First-principles data

* Lu2Fe2Ga11 (space group P4/mmm): r2SCAN largest atomic moment 2.32 μB, magnetisation 0.00 T, size of the spin polarisation at Fermi level 0.0 %, lead of parallel spins over the best other order -65 meV per magnetic atom
* ScGa (space group Cmcm, No. 63): r2SCAN largest atomic moment 0.10 μB, magnetisation 0.06 T, size of the spin polarisation at Fermi level 24 %, lead of parallel spins over the best other order 2 meV per magnetic atom
* Li2CuF4 (space group Cmce, No. 64): r2SCAN largest atomic moment 0.73 μB, magnetisation 0.00 T, lead of parallel spins over the best other order -71 meV per magnetic atom
* C14 Nb2Ni3Si: PBE largest atomic moment 0.22 μB, magnetisation 0.15 T, size of the spin polarisation at Fermi level 1 %, lead of parallel spins over the best other order 1 meV per magnetic atom
* AgNiCoF6 (space group P42/m, No. 84): r²SCAN+U largest atomic moment 3.09 μB, magnetisation 0.00 T, lead of parallel spins over the best other order -118 meV per magnetic atom
* Li2LaNiO4 (space group I-42m, No. 121): r²SCAN+U largest atomic moment 1.92 μB, magnetisation 0.38 T, lead of parallel spins over the best other order 8 meV per magnetic atom
* CoVO4 (space group Fmm2): r2SCAN (remark: the magnetic order is undecided) largest atomic moment 0.12 μB, magnetisation 0.03 T, size of the spin polarisation at Fermi level 38 %, lead of parallel spins over the best other order 2 meV per magnetic atom
* Ba2Mn3As3F (space group P4/nmm): r²SCAN+rVV10 largest atomic moment 3.94 μB, magnetisation 0.00 T, lead of parallel spins over the best other order -448 meV per magnetic atom